First-principles data

DFT (r2SCAN) run on monoclinic intermetallic YAu3Zn9 (C2/m) finished: electronic DOS at the Fermi energy = 0.35 per eV per atom
DFT (r2SCAN) run on tetragonal NaOsO4 (sodium osmium oxide) (I4_1/a), Os-189 Moessbauer spectrometry finished: Os isomer shift relative to a ¹⁸⁹Ir source = -2.64 mm/s